Q: What does r2SCAN give for a (100)-oriented surface of BiNiO(AsO$_{4}$) (space group P$\bar{1}$)?
A: The specific surface energy is 0.5 J m-2.

Q: What does r2SCAN+rVV10 give for BaSrMgP2 (space group Cmc21)?
A: The density ρ is 3.66 g/cc, the E$_{compound}$ − E$_{competing}$ phases is 49 meV/atom and the energy of cohesion is 3.82 eV/atom.

Q: What does the Boltzmann equation for a metal (r2SCAN, scaled by Ziman's formula, with PBEsol's spin-orbit correction) give for Hf2Ga (space group I4/mcm)?
A: The phonon contribution to the resistivity at 77 K from Ziman's formula with the r2SCAN functional and any spin-orbit coupling (SOC) correction is 7.18 uOhm cm.

Task: estimate the r2SCAN+rVV10 result for the Bi$_{4}$(P$_{2}$Se$_{6}$)$_{3}$ ($\bar{1}$11) surface (space group P$\bar{1}$).
Answer: specific surface energy 0.3 J m-2

Q: What does r2SCAN give for the MgCd$_{2}$ZnTe$_{4}$ (001) surface (space group I$\bar{4}$)?
A: The specific surface energy is 0.5 J m-2.

Task: estimate the HSE06 result for ScAsO$_{3}$ (space group R3m).
Answer: volume per atom 15 Å3/atom

Task: estimate the HSE06 result for SrCuScTe$_{3}$ (space group Cmcm).
Answer: theoretical band gap E$_{g}$ 1.0 eV

Task: estimate the a thermal average over PBEsol's bands (fitted to HSE06's, with spin-orbit coupling) result for Cd$_{4}$BeTe$_{5}$ (space group I$\bar{4}$).
Answer: HSE06 hole conductivity mass m*$_{cond}$ 0.559 m₀